## Mg6PdHf5Br36 (P321)
HSEsol results
ΔHf: -1.5 eV atom⁻¹

## (021) Ca7Mn16BeAs16 surface (Pm)
r²SCAN results
specific surface energy: 1.0 J/m2

## Ra2P (I4/mmm)
r2SCAN+D4 results
modulus of rigidity: 13 GPa
Young's modulus of elasticity: 33 GPa

## (011) Cu2Co2Te5Se surface (Pmmn)
r²SCAN results
specific surface energy: 0.3 J/m2